First-principles data

Q: What does hybrid DFT (HSE06) give for W on Hf's site next to a vacancy of Hf in monoclinic HfO2 (P21/c) (remark: W_Hf–v_Hf can rearrange into a lower defect; v_Hf(-4) may not be converged)?
A: The pair binding energy (isolated defects minus complex) for W_Hf^{2+} + v_Hf^{4-} -> (W_Hf–v_Hf)^{2-} is 2.52 eV and the pair binding energy (isolated defects minus complex) for W_Hf^{+} + v_Hf^{4-} -> (W_Hf–v_Hf)^{3-} is 1.37 eV.